Computed values

| formula | space group | case | functional | remark | result |
|---|---|---|---|---|---|
| Hf | P6₃/mmc | interstitial silver (Agᵢ) diffusion | RPBE on r2SCAN geometries | not checked against measurements; too small to resolve in some methods; activation energies built on it missed their lab check | migration barrier (in all three dimensions) 0.02 eV |
| Al₇InN₈ | Cm | iridium atom occupying an indium lattice site, an ordered alloy, with chemical potentials relative to the elements of -1.17 eV for Ir and 0 eV for In | r2SCAN with HSE06 band edges | not checked against measurements | formation energy with Fermi level at valence band top (charge +2) 1.11 eV; formation energy with Fermi level at valence band top (charge +1) 2.83 eV; formation energy with Fermi level at valence band top (charge 0) 5.27 eV; formation energy with Fermi level at valence band top (charge -1) 8.37 eV; formation energy with Fermi level at valence band top (charge -2) 12.47 eV; formation energy with Fermi level in mid gap 5.09 eV |
| diamond (C) | - | substitutional tungsten impurity, charge 0, spin 1, about Td symmetry, nucleus: W with 12 C at 1.86 to 2.59 Å, part of the defect and with the most spin | PBEsol on HSE06 geometries | transition-metal guests' couplings missed their lab check; the orbital term is left out, and may be large; the isotropic part lacks core polarization | axial ¹⁸³W hyperfine coupling b (A∥ = a + 2b) 0.00 MHz |
| InGaZnO₄ (amorphous, quench rate = 3 K/ps) | - | O atom (bonded to 3 In and 1 Zn; 3.13 Å from the defect) at an O vacancy (charge +2; the missing O was bonded to 1 In, 1 Ga and 1 Zn; nearest metals In at 2.1 Å, Ga at 2.4 Å, Zn at 2.7 Å, Ga at 3.6 Å and Ga at 3.7 Å) | r2SCAN | not checked against measurements; a learned potential made the glass; includes a lasting rearrangement of the glass; without the cell's charged background, about 0.2 eV higher per unit of positive charge; with the core hole its sign may differ | initial-state O 1s binding-energy shift (relative to its element's mean in the defect-free film) 0.21 eV; initial-state O 1s binding-energy shift (relative to the same atom without the defect) 0.20 eV |